Computed values

Formula  Space group  Case  Functional  Remark  Defect–dislocation binding energy for q = +1, positive for attraction [eV]  Defect–dislocation binding energy for q = 0, positive for attraction [eV]
SiC  F-43m, no. 216  N_Si at the Si core of the 90° Shockley partial dislocation, Burgers vector 1/6⟨112⟩, line along ⟨110⟩, glide plane (111), core structure: glide set, with the double-period reconstruction, one defect per 12.3 Å of line  r²SCAN  this method missed its lab check in Si; the core shifts or is rebuilt, so it depends on the defects' spacing  2.94  3.48